First-principles data

We ran HSE06 on r2SCAN geometries on an In atom (bonded to 6 O; 3.04 Å from the defect) at interstitial H (charge -1; as H on metal; nearest metals Ga at 1.6 Å, Zn at 3.0 Å, In at 3.0 Å, Zn at 3.1 Å and Ga at 3.2 Å) in amorphous InGaZnO4 quenched at 270 K/ps (remark: such values missed their lab check, which had only other elements; a learned potential made the glass; usually not the lowest form at this charge; includes a lasting rearrangement of the glass) and found that its ¹¹⁵In C_Q is 169 MHz.